Simulation summary

Calculations on polar orthorhombic (Pca21) Hf0.75Zr0.25O2 with Ga on 6.25% of the cation sites and compensating vacancies on 1.56% of the O sites (stress-free, one quasi-random Hf23Zr7Ga2O63 cell) with r²SCAN+rVV10 yield an average transverse effective charge Z*<sub>T</sub> of Ga of 3.49 e, an average transverse effective charge Z*<sub>T</sub> of Hf of 5.19 e, an average transverse effective charge Z*<sub>T</sub> of Zr of 5.27 e and an average transverse effective charge Z*<sub>T</sub> of O of -2.59 e.
With B2GP-PLYP-D3(BJ)//ωB97X-D3(BJ), we obtain for the gas-phase negative-ion formation process TeF + e⁻ → F + Te⁻ (remark: not checked against measurements) a thermodynamic energy threshold E<sub>thr</sub> at 0 K of 1.60 eV.
With r2SCAN meta-GGA, we obtain for an O atom (bonded to 2 Ga and 1 Zn at 1.87 to 2.00 Å) in InGaZnO<sub>4</sub> in the amorphous phase (undefected host, quenched structure no. 1) (remark: such values missed their lab check; a learned potential made the glass) an electric quadrupole coupling constant C_Q of the O-17 nucleus of 5.43 MHz and an electric-field-gradient (EFG) asymmetry η of 0.46.
Calculations on a 4-atom In cluster on monolayer WSe2 (unreacted with the surface) with HSE06+D3(BJ)//r²SCAN+rVV10 (remark: the same calculation in r2SCAN+rVV10 missed its lab check; the program warned about an electronic state) yield an energy of the heaped or upright form less the flat-lying form of 0.74 eV.
With scalar-relativistic r²SCAN, we obtain for a free pair of neutral nitrogen and copper atoms (in the lowest electronic state located) an E(next) − E(lowest) for the electron configurations found at R = 0.4 Å of 0.39 eV, an E(next) − E(lowest) for the electron configurations found at R = 0.5 Å of 0.84 eV, an E(next) − E(lowest) for the electron configurations found at R = 0.6 Å of 0.39 eV, an E(next) − E(lowest) for the electron configurations found at R = 0.7 Å of 0.01 eV, an E(next) − E(lowest) for the electron configurations found at R = 0.8 Å of 0.16 eV and an E(next) − E(lowest) for the electron configurations found at R = 0.9 Å of 0.08 eV.
Calculations on one CO2 molecule in amorphous silicon oxycarbide with 9% C and no H (modelled as Si42C10O64) (at one cell's lowest site, centred 2.91 Å from the nearest atom of the undisturbed glass, closest contact C to O 2.93 Å) with r²SCAN on r²SCAN+rVV10 geometries (remark: not checked against measurements; the glass is a bond-switching model; for the intact gas, which may also react with the glass) yield a dissolution energy (referenced to the free gas, negative if favorable) of -0.24 eV.
With r²SCAN+rVV10, we obtain for Ir5 cluster adsorbed on clean TiC(100) (remark: this method missed its lab check; reactions weren't searched for, so a lower one may exist) an energy difference E(surface bonds broken) − E(lowest intact form) of -0.41 eV.
Calculations on interstitial hydrogen in amorphous indium gallium zinc oxide (In:Ga:Zn = 4:1:1) (174-atom cell, configuration 7, Fermi energy at the conduction band edge, ½H<sub>2</sub> reference) with HSE06 hybrid DFT (remark: a learned potential made the glass; not checked against measurements; corrected for the glass's own relaxation) yield a min. E<sub>f</sub> over sites (charge state +1) of -1.26 eV.
Calculations on SiH3I adsorbed on Cu(111) with detailed balance with unit sticking on r²SCAN+rVV10//rev-vdW-DF2 (remark: the same calculation in rev-vdW-DF2 missed its lab check on binding energies) yield a common logarithm of the desorption rate coefficient k<sub>des</sub> in s⁻¹ at 200 °C of 4.6, a common logarithm of the desorption rate coefficient k<sub>des</sub> in s⁻¹ at 300 °C of 6.6 and a common logarithm of the desorption rate coefficient k<sub>des</sub> in s⁻¹ at 400 °C of 8.0.
Calculations on NiCp adsorbed on Ni(111) with RPBE//rev-vdW-DF2 (remark: the same calculation in rev-vdW-DF2 missed its lab check) yield a formation energy relative to Ni(s), CH<sub>4</sub>(g) and H<sub>2</sub>(g) of 6.37 eV.
Calculations on the CO adsorption complex on clean Al(111) (molecularly adsorbed at 0.91 per nm²) with rev-vdW-DF2 (remark: the same calculation in r2SCAN+rVV10 missed its lab check) yield an E<sub>slab</sub>+ads − E<sub>slab</sub> − E<sub>ads</sub>,free of -0.50 eV.
Calculations on a 6-atom Mo cluster on hydroxylated monoclinic HfO2(-111), with 2.3 terminal OH and 2.3 bridging OH per nm² (unreacted with the surface) with r²SCAN+rVV10 (remark: this method missed its lab check; rests on an intact structure that is metastable against reacting with the surface; the flat form isn't level) yield an energy of the heaped or upright form less the flat-lying form of -2.24 eV.
Calculations on the reaction Al* + F* + HNMe2(g) → Al(NMe2)* + HF(g) at a top Al atom (originally bonded to 3 O and 3 F) on fluorinated α-Al2O3(0001), with 15.3 F per nm² (1.37 nm² cell) with ωB97M-V//r²SCAN+rVV10 (remark: not checked against measurements) yield a reaction energy of the ligand's uptake of 1.87 eV.
With DFT (PBEsol), we obtain for the Mo-Mo contact between bcc (110) faces with interfacial F at 7.1 at/nm² (written bottom/top, parallel close-packed rows) (remark: the same calculation in r2SCAN missed its lab check; an idealized interface) a minimum work of separation of 2.57 J/m2.
Calculations on the thermal ALD sequence of TaCl<sub>5</sub> followed by Al(CH<sub>3</sub>CH(CH<sub>2</sub>)CH<sub>3</sub>)3 for Al<sub>3</sub>Ta growth on (110)-oriented, Al-terminated Al<sub>3</sub>Ta (doses: 10 Pa for 2 s then 100 Pa for 10 s, with 5 s purges) with a mean-field microkinetic model on rev-vdW-DF2 (worse than guessing on published processes) (remark: this model missed its lab check; whether it grows is reversed if a metal atom can join or leave the film with one halogen; saturation is unsure, as dense layers rebuild the surface; the cycles deposit an excess of the co-reactant's metal, off the film's composition; the amount may depend on the film's assumed reach; the co-reactant alone keeps depositing its own metal) yield a net growth per cycle of aluminum at a deposition temperature of 200 °C of 17000 atoms/nm², a net growth per cycle of tantalum at a deposition temperature of 200 °C of 5.8 atoms/nm², a net growth per cycle of aluminum at a deposition temperature of 300 °C of 1e+06 atoms/nm², a net growth per cycle of tantalum at a deposition temperature of 300 °C of 10 atoms/nm², a net growth per cycle of aluminum at a deposition temperature of 400 °C of 7e+06 atoms/nm² and a net growth per cycle of tantalum at a deposition temperature of 400 °C of 15 atoms/nm².
With DFT (PBEsol), we obtain for the band of the antisymmetric Si-N stretch of NH bonded to two Si (one mode per cell) at the reacting site after the step N-H* + SiMe3(NMe2) → N-SiMe3* + HNMe2 on (101)-oriented alpha-cristobalite SiO<sub>2</sub> with 4.9 surface NH<sub>2</sub> sites per nm² (in-plane cell area of 1.6 nm²) (remark: not checked against measurements; one of several forms of this termination; the product may have lower forms; rough, from few k-points) a sum of the two in-plane components of the infrared intensity per cell of 8.8 km/mol.
Calculations on gaseous Ta(OH)3⁺ (doublet, cation of: trihydroxotantalum) with ωB97X-D3(BJ) yield a distance from central Ta to ligand O of 1.828 Å and an angle subtended at Ta by two O atoms of 120 deg.
With HSE06-D3//r²SCAN+rVV10, we obtain for H2S adsorbed on Ge(100)-(2×1), with one H on each dimer atom (coverage 0.78 per nm², intact) (remark: not checked against measurements) an E<sub>slab</sub>+ads − E<sub>slab</sub> − E<sub>ads</sub>,free of -0.31 eV.
Calculations on the reaction RuCp2* → Ru(cyclo[CCHCHCHCH])(Cp)* + H* on Al-terminated RuAl(100) precovered with 22.3 Ru per nm² (in-plane cell area 1.61 nm²) with rev-vdW-DF2 (remark: the barrier may be far too high, as the path may not begin at the reactant's lowest pose; the program warned about an electronic state; the search may have missed a lower arrangement of the layer) yield a d<sub>TS</sub>(C-H), breaking bond of 1.56 Å, a modulus of the imaginary harmonic frequency of the transition structure on a rigid slab of 835 cm^-1, a q<sub>ads</sub>(TS), net Bader charge of -0.92 e and a ZPE(TS) − ZPE(reactant state) of -0.15 eV.
Calculations on a Si dangling bond (backed by three C) with added SH near the interface of SiO2 on the polar faces of 4H-SiC (0.8 Å into the 4H-SiC from its (0001) silicon-face interface with SiO<sub>2</sub> (interface 1)) with r2SCAN meta-GGA (remark: one site in one model; one charge is only metastable; a lower structure may be missing; the passivant also bonds to other atoms; the same calculation in HSE06 missed its lab check) yield a thermodynamic charge-state transition energy (+1/0) measured from the valence band top of 4H-SiC of -0.11 eV.
Calculations on off-center Cl_Mo in tetragonal MoSi<sub>2</sub> (molybdenum disilicide) in I4/mmm with DFT (PBEsol) (remark: not checked against measurements) yield a defect formation energy relative to the lowest-energy Cl site at the Mo-rich limit where a native defect becomes spontaneous of 6.26 eV, a defect formation energy relative to the lowest-energy Cl site at the Si-rich limit where a native defect becomes spontaneous of 0.00 eV and a formation energy above that of the most favorable Cl site, for chemical potentials at the middle of their allowed range of 1.95 eV.
With r²SCAN on r²SCAN+rVV10 geometries, we obtain for the reaction Si-C + HF → Si-F + H-C of one molecule with one Si-C bond in amorphous SiOCN with 11% H (modelled as Si40O40N18C10H14) (at one 1.84 Å bond picked as typical, with the attacked Si bonded to 1 O and 3 C, and the leaving C to 2 H and 2 Si at angles of 105°, 109° and 114° to the bond) (remark: barely checked against measurements; the glass is a bond-switching model; probably about 0.2 eV too low, to judge by coupled cluster on molecules) a transition state energy E<sub>TS</sub> (referenced to the free gas and pristine glass) of 1.71 eV and a transition-state energy above the molecule's lowest state beside the bond of 1.02 eV.
With optB88-vdW//rev-vdW-DF2, we obtain for MoOBr<sub>3</sub>(ads) → MoBr<sub>3</sub>(ads) + O(ads) on Si-terminated Mo<sub>3</sub>Si(110) (remark: this method puts whole depositions too far uphill) a ΔE of reaction with adsorbates at infinite separation of -0.12 eV.
With PBEsol on r²SCAN geometries, we obtain for Ru dissolved in tetragonal Ti<sub>2</sub>N (dititanium nitride) in P4<sub>2</sub>/mnm (element-rich limits at μ<sub>i</sub> = μ<sub>i</sub>(pure element) or where a vacancy formation energy reaches zero, other compounds neglected) (remark: the same calculation in r2SCAN missed its lab check) an activation energy for Ti-vacancy-mediated diffusion at equilibrium under Ti-rich conditions, referenced to the most stable site of 6.55 eV and an activation energy for Ti-vacancy-mediated diffusion at equilibrium under N-rich conditions, referenced to the most stable site of 4.34 eV.